Formula  Space group  Method  Field gradient Vzz (Re) [×10²¹ V/m²]  Field gradient's asymmetry (Re)  Quadrupole coupling size (Re) [MHz]  Highest NQR line (Re) [MHz]
Cs5Re2N6  C2/c  r2SCAN+rVV10  21.8  0.54  1022  292